CN₄Ti₈ (R-3m), (10-11) surface, outermost layer 4 Ti, subsurface CN₂; r2SCAN; E_vac − EF 4.71 eV
CaGe₂Ni₂ (I4/mmm), (101) surface, outermost layer a half layer of Ca, subsurface Ni; r2SCAN; E_vac − EF 3.26 eV
BaPt₅ (P6/mmm), (0001) surface, outermost layer a half layer of BaPt₂, subsurface 3 Pt; r2SCAN; E_vac − EF 3.63 eV
Al₁₆Ir₇Ti₆ (Fm-3m), (100) surface, outermost layer 4 Al, subsurface Ti₄Ir₃; r2SCAN; E_vac − EF 3.81 eV
Ni₅Y (P6/mmm), (10-11) surface, outermost layer Ni, subsurface Ni and Ni; r2SCAN; E_vac − EF 4.29 eV
FeNi₂Rh (P4/mmm), (001) surface, outermost layer 2 Ni, subsurface FeRh; r2SCAN; E_vac − EF 4.48 eV
CoCrFeGe (Imm2), (101) surface, outermost layer Fe, subsurface Ge; r2SCAN; E_vac − EF 3.22 eV
RuSc₂Si₂ (C2/m), (010) surface, outermost layer RuSc2Si2, subsurface RuSc2Si2; r2SCAN; E_vac − EF 4.11 eV
Ge₂NdRh₂ (I4/mmm), (001) surface, outermost layer Ge, subsurface 2 Rh; r2SCAN; E_vac − EF 4.60 eV
Nb₆O (C2/m), (110) surface, outermost layer Nb, subsurface Nb and Nb; r2SCAN; E_vac − EF 3.80 eV
B₁₂MgSi₂ (Pnma), (101) surface, outermost layer B, subsurface SiB₃; r2SCAN; E_vac − EF 4.25 eV
Cu₃MnS₄ (I-42m), (112) surface, outermost layer 0.5 S (out of 4 S), subsurface Cu₃Mn; r2SCAN; E_vac − EF 5.69 eV
Al₁₁GaMg₁₇ (Cm), (11-1) surface, outermost layer a half layer of Mg, subsurface 2 Mg, 2 Al, Mg, 2 Mg, Mg and 3 Al; r2SCAN; E_vac − EF 3.63 eV
ε1-Cu3Ge (Pmmn), (001) surface, ending in CuGe over 2 Cu; r2SCAN; E_vac − EF 4.62 eV; vs lab value: Cu3Ge (ε1, orthorhombic, Pmmn): work function = 4.47 eV (film, epitaxial on c-plane sapphire, average, calibrated against HOPG, KPFM)
Cu₃Pd₂Sr (P6/mmm), (10-11) surface, outermost layer a half layer of Pd, subsurface SrCu₂; r2SCAN; E_vac − EF 3.26 eV
Fe₂GeMn (P4/mmm), (001) surface, outermost layer MnGe, subsurface 2 Fe; r2SCAN; E_vac − EF 4.43 eV
6H-perovskite Ba₃Ir₂LaO₉, (110) surface, outermost layer Ba₂O (out of Ba₂Ir₂O), subsurface O, a half layer of O, 2 Ir (out of Ba₂Ir₂O) and 2 O; r2SCAN; E_vac − EF 2.46 eV
AgGeLi₂ (R-3m), (0001) surface, outermost layer Li, subsurface Ag; r2SCAN; E_vac − EF 2.67 eV
NiAs-type ScTe (P6₃/mmc), (0001) surface, outermost layer a half layer of Te, subsurface Sc; r²SCAN+rVV10; E_vac − EF 4.32 eV
Al₃Ru₄Ti (I4/mmm), (101) surface, outermost layer a half layer of Ru, subsurface Al, Ru, Al, Ru and Al; r2SCAN; E_vac − EF 4.62 eV
Ag₂LaSi₂ (I4/mmm), (101) surface, outermost layer a half layer of La, subsurface Ag; r2SCAN; E_vac − EF 2.53 eV
CaLaCo2Ge4 (Amm2), (011) surface, ending in Ca over Ge; r2SCAN; E_vac − EF 3.25 eV
cubic BaNbO₃, (110) surface, outermost layer BaNbO, subsurface 2 O; r2SCAN; E_vac − EF 3.49 eV
Heusler MnNi₂Sn, (110) surface, outermost layer MnNi2Sn, subsurface MnNi2Sn; r2SCAN; E_vac − EF 4.49 eV